First-principles data

the electron-induced fragmentation of a free In(NCO) molecule into a singly charged indium cation, neutral NCO and 2 outgoing electrons was studied in PBE0-D3(BJ)//ωB97X-D3(BJ) (remark: not checked against measurements), where its thermochemical threshold energy at 0 K equals 9.95 eV.

Within DD-PBE0, a substitutional nitrogen impurity (N_O) in an amorphous oxide of In and Zn in the atomic ratio 5:1 (O site, d(In–O) = 2.06, 2.13, 2.24 Å in the defect-free cell) (remark: a learned potential made the glass; not checked against measurements, and a related check on crystals missed; a single hole may be bound too weakly; one site in one model; includes a lasting rearrangement of the glass) is found to have a transition level below conduction band (+1/0) of 0.06 eV and a transition level above valence band (+1/0) of 2.46 eV.

Al substituting for In (Al_In) in wurtzite InN (space group P6_3mc, No. 186) (direction-averaged, at a neutral defect density of 1e20 cm^-3) was studied in PBEsol (partly with r²SCAN force constants) + T-matrix and Boltzmann transport (remark: the same calculation in r2SCAN missed its lab check; the host's gap nearly or wholly closes in this functional), where its lattice thermal conductivity at 300 K (free paths limited by boundaries to 20 nm) equals 9.60 W/(m K), its lattice thermal conductivity at 300 K (free paths limited by boundaries to 100 nm) equals 21.0 W/(m K) and its lattice thermal conductivity at 300 K (free paths limited by boundaries to 1000 nm) equals 40.4 W/(m K).

The mean line of the regular O atoms 3 to 5.5 Å from the metal in the amorphous HfO2 in a stack of amorphous HfO2 between Ru(0001) electrodes was studied in PBEsol on r²SCAN geometries (remark: one small model of the interface; the stack has a lower, rebuilt form), where its standard deviation over atoms of the initial-state O 1s shift equals 0.26 eV.

A surface O atom (bonded to H and Al, and to Mo of the adsorbate; donating 2 H bonds to O; 0.7 Å above the adsorbate-free surface's top heavy atom) beside intact adsorbed MoOCl4 on hydroxylated α-Al2O3(0001), with 15.3 bridging OH per nm² (coverage 0.73 per nm²) was studied in r²SCAN on r²SCAN+rVV10 geometries (remark: a bond of the surface opens; less sure, as electrons probably drifted into a level that the hole pulls down), where its Bader charge of O (with the core hole, counting its charge) equals -0.87 e.

Within optB88-vdW//rev-vdW-DF2, Ti(CH3NCH2)(N(CH3)2) adsorbed on Si-terminated TiSi(210) (axes b < c < a) (remark: the same calculation in rev-vdW-DF2 missed its lab check) is found to have a formation energy (against Ti(s), CH4(g), NH3(g) and H2(g)) of 1.48 eV.

Within r²SCAN+rVV10//rev-vdW-DF2, the elementary step NH3* + Cl* → NH2* + HCl* on Rh(211) (remark: the same calculation in rev-vdW-DF2 missed its lab check; only an estimate, as no saddle converged; the slab's lower magnetic state isn't used; a reactant or product has no intact minimum) is found to have an activation barrier from the separately adsorbed reactants of 1.92 eV.

Within r²SCAN+rVV10//rev-vdW-DF2, the reaction HCOOH* → COOH* + H* on Ru(0001) (remark: the same calculation in rev-vdW-DF2 missed its lab check) is found to have an activation barrier from the adsorbed reactant of 0.06 eV and an energy of the transition state relative to the gas-phase reactant of -0.96 eV.

an isolated slab with 7 metal-atom layers built from bulk P21/c ZrO2 in the (011) orientation (before adsorption) was studied in r²SCAN+rVV10 (remark: not checked against measurements), where its mean cation Bader charge in cation layer 7 (counted from the face with the higher vacuum level) equals 2.60 e.

CCC(ads) on IrSi(011) (b < a < c setting) with outermost Si layer was studied in optB88-vdW//rev-vdW-DF2 (remark: the same calculation in rev-vdW-DF2 missed its lab check), where its formation energy (against CH4(g) and H2(g)) equals 6.38 eV.

The reaction C5H7O2* + H* → Hacac at a full inhibitor layer of acetylacetone (enol) (bound by Hacac + OH* → C5H7O2* + H2O; 3.1 per nm²) on amorphous Ta2O5 surface bearing 4.7 OH groups per nm² (cell footprint 1.27 nm²) was studied in transition-state theory on ωB97M-V//r²SCAN+rVV10 (remark: r2SCAN+rVV10 missed its lab check on layers' densities and losses; a higher saddle may lie on the way; one patch of a glass that a learned potential made; other bonds change too; the loss may only thin the layer; the slab has a lower form), where its log10 of the net rate per site in s⁻¹, ignoring competing reactions (150 °C) equals -2.5, its log10 of the net rate per site in s⁻¹, ignoring competing reactions (250 °C) equals 0.5, its log10 of the net rate per site in s⁻¹, ignoring competing reactions (350 °C) equals 2.6 and its log10 of the net rate per site in s⁻¹, ignoring competing reactions (450 °C) equals 4.1.

Within scalar-relativistic r²SCAN, a neutral Fe atom interacting with a neutral Au atom in vacuum (most stable electronic state found) is found to have an energy of the next electron configuration found above the lowest (2 Å apart) of 0.32 eV and an energy of the next electron configuration found above the lowest (2.2 Å apart) of 0.28 eV.

interstitial H in amorphous In-Ga-Zn oxide (In:Ga:Zn = 10:1:1) was studied in DD-PBE0 (remark: a learned potential made the glass; not checked against measurements; leaves out levels buried in the valence band; some of its traps are shallow in r2SCAN, and may ionise in a larger cell), where its standard deviation over sites of the filled Kohn-Sham defect level (charge -1, as a hydroxyl beside two trapped electrons) equals 0.40 eV.

Within r²SCAN, an O atom (neighbours Zn at 1.92 Å (which has 4 O), Ga at 1.92 Å (4 O), Ga at 1.94 Å (4 O), Zn at 2.40 Å (4 O); 2.75 Å from the defect) at an O vacancy holding one H (charge +1; as H on metal; the missing O was bonded to 2 In and 2 Zn; nearest metals In at 2.0 Å, Zn at 2.2 Å, In at 2.2 Å, Zn at 2.3 Å and Ga at 3.4 Å) in amorphous InGaZnO4 of low density (5.24 g/cm³) (remark: such values missed their lab check; a learned potential made the glass) is found to have a quadrupole coupling C_Q of ¹⁷O of 3.71 MHz and a field-gradient asymmetry η of 0.12.

the gas-phase dissociation Ti(CH2SiMe3)Cl3 → Ti(CH2SiMe3)Cl2 + Cl was studied in ωB97M-V//ωB97X-D3(BJ) (remark: not checked against measurements), where its bond dissociation energy at 0 K equals 4.05 eV.

Within r²SCAN on r²SCAN+rVV10 geometries, a surface Mo atom (bonded to O and 10 Mo, and to O of the adsorbate; 1.1 Å below the adsorbate-free surface's top heavy atom) beside intact adsorbed acetylacetone (enol) on half-monolayer (2×1) phase of O in triply coordinated sites on Mo(110) (θ = 0.89 nm⁻²) (remark: at best metastable, as a reacted form is lower) is found to have a Bader charge of Mo (ground state) of 0.58 e and a Bader charge of Mo (with the core hole, counting its charge) of 0.14 e.

Ta in an interstitial position (Ta_i) in 4H-SiC (space group P6_3mc, No. 186) was studied in r²SCAN (remark: this charge state isn't settled), where its distance from the Ta atom to its nearest neighbour, C (charge +3) equals 1.93 Å and its distance from the Ta atom to its nearest neighbour, C (charge +1) equals 2.12 Å.

atomic S adsorbed on hydroxylated anatase TiO2(001), with 4.7 terminal OH per nm² (θ = 0.78 nm⁻²) was studied in r²SCAN+rVV10 (remark: the real surface's reconstruction is left out), where its net Bader charge on the adsorbate equals 0.14 e, its vacuum level shift on adsorption equals -0.04 eV and its magnitude of the adsorbate's Hirshfeld spin moment equals 0.00 μB.

Within PBEsol ΔSCF on r²SCAN+rVV10 geometries, an N atom (in a molecule with no bond to the surface; bonded to 2 C and Zr; one of 4 alike) of intact adsorbed Zr(NEtMe)4 on amorphous SiO2 with 4.1 Si-CH3 per nm² (coverage 0.69 per nm²) (remark: not checked against measurements; one small patch, and a learned potential made the glass) is found to have a core-level N 1s binding-energy shift (relative to N bonded to 2 C and Zr in gaseous Zr(NEtMe)4) of -0.92 eV.

Within HSE, a Fe substitutional (Fe_Si) in Si-I (charge -1, spin 5/2, about Td symmetry, nucleus: Si with 4 Si at 2.35 to 2.36 Å, 7.7 Å from the atom with the most spin, mean of 12 alike) (remark: the isotropic part lacks core polarization) is found to have a principal ²⁹Si hyperfine value (smallest in size) of -0.74 MHz, a principal ²⁹Si hyperfine value (middle in size) of -0.79 MHz and a principal ²⁹Si hyperfine value (largest in size) of -1.37 MHz.

the gas-phase dissociative ionization e⁻ + MgCl(OtBu) → Mg(OtBu)⁺ (rearranged) + Cl + 2 e⁻ was studied in PBE0-D3(BJ)//ωB97X-D3(BJ) (remark: not checked against measurements), where its thermochemical threshold energy at 0 K equals 11.78 eV.

One impact of a neutral 25 eV He atom on bare W(100) (incident along the normal, on a line that passes 1.08 Å from W at the top and 1.44 Å from W 1.5 Å below the top, slab at 0 K) was studied in r²SCAN molecular dynamics (remark: not checked against measurements; one trajectory, not a mean), where its kinetic energy of the reflected He equals 20.54 eV, its share of its energy that the reflected He keeps equals 82.2 %, its exit angle of the reflected He (from the normal) equals 17 degrees and its scattering angle of the reflected He (from its incident direction) equals 163 degrees.

the gas-phase ion-pair formation e⁻ + SiMe3(vinyl) → SiMe2(vinyl)⁺ + CH3⁻ + e⁻ was studied in ωB97M-V//ωB97X-D3(BJ) (remark: not checked against measurements), where its thermochemical threshold energy at 0 K equals 9.88 eV.

Within r²SCAN+rVV10, RuO4 adsorbed on a full inhibitor layer of iodoethane (bound by EtI → C2H5* + I*; 2.7 per nm²) on clean Cu(111) surface (cell footprint 1.48 nm²) is found to have a shortest distance from the molecule's O to the surface's Cu of 1.96 Å, a height of the precursor's Ru above the undisturbed layer's top heavy atom of -0.3 Å and a net Bader charge of the adsorbed molecule of -2.00 e.

Within PBE0-D3(BJ), gaseous InMe2(dmae) (dmae: 2-dimethylaminoethoxo) is found to have a In-C distance (centre to ligand) of 2.158 Å, a In-O distance (centre to ligand) of 2.065 Å, a In-N distance (centre to ligand) of 2.390 Å, an intrinsic atomic orbital charge on the central In of 1.04 e and a Bader charge on the central In of 1.44 e.

the aqueous cleavage of the Si-Si bond of Si(OH)-Si at a corner of a ten-atom cage cut from silicon and capped with H, as on a (111) face (a cluster model of silicon) by water (associative pathway in pure water, 3 extra explicit H2O) was studied in PBE0-D3(BJ)/SMD//B3LYP-D4 (remark: this method missed its lab check; the vibrations don't confirm a saddle), where its Gibbs energy of the first transition state relative to the separated reactants (Si-O forms and H transfer, 25 °C) equals 92.3 kJ/mol.

Sc(CH3C(O)CHC(CH2)O)(acac)2 adsorbed on Sc/Si-terminated ScSi(010) (axes c < a < b) (acac: acetylacetonate) was studied in rev-vdW-DF2 (remark: this method missed its lab check; the program warned about an electronic state), where its formation energy (against Sc(s), CH4(g), H2O(g) and H2(g)) equals 4.70 eV.

BaOs4Sb12 skutterudite (crystal structure from r2SCAN) was studied in HSE06 + Boltzmann transport with a constant mean free path (remark: the same calculation in r2SCAN missed its lab check), where its apparent carrier density from the size of the mean Hall coefficient at 295 K equals 0.863 ×10²² cm⁻³ and its Hall mobility at 295 K per nm of mean free path equals 1.88 cm²/(V s).

Within TASK on r²SCAN geometries, In-doped SiGe (F-43m, 3.7×10²⁰ cm⁻³, 1.56% of Ge sites substituted) (neutral dopants arranged periodically in an ordered alloy, fixed undoped r2SCAN cell, without spin-orbit interaction) (remark: not checked against measurements) is found to have a number of free holes per dopant of 1.

the Σ3 (44-5)/(-2-27)[1-10] ATGB in CsCl-type IrAl was studied in r²SCAN, where its radius of the largest interstitial hole, to the nearest nucleus equals 2.42 Å.

Within DLPNO-CCSD(T)/CBS//B3LYP-D4 plus ωB97M-V/SMD solvation, acid hydrolysis of the Si–O bond in the SiO2 cluster model Si(OSiH3)(OH)2-OSiH3 by aqueous H3O⁺ (plus 3 explicit H2O, etchant conc. 1 M, proceeding associatively) (remark: this method missed its lab check; probably too high, as the hydronium must stay beside the bond) is found to have a Gibbs energy of the reactant complex relative to the separated reactants (25 °C) of 35.2 kJ/mol, a Gibbs energy of the first transition state relative to the separated reactants (Si-O forms, 25 °C) of 87.6 kJ/mol, a Gibbs energy of the first intermediate relative to the separated reactants (adduct, 25 °C) of 87.1 kJ/mol, a Gibbs energy of the second transition state relative to the separated reactants (H transfer, 25 °C) of 93.7 kJ/mol, a Gibbs energy of the second intermediate relative to the separated reactants (adduct, 25 °C) of 82.5 kJ/mol and a Gibbs energy of the third transition state relative to the separated reactants (Si-O breaks and H transfer, 25 °C) of 93.4 kJ/mol.

Within r²SCAN+rVV10, wurtzite AlN with 25% Gd on the cation sublattice (0 GPa, one Al36Gd12N48 quasirandom supercell, lowest of the unconstrained ferroelectric switching paths found, 48 formula units) (remark: 4f levels left out) is found to have a volume per cation site (at the transition state) of 24.76 Å³, a c/a ratio (at the transition state) of 1.605 and a calculated band gap (at the transition state) of 2.8 eV.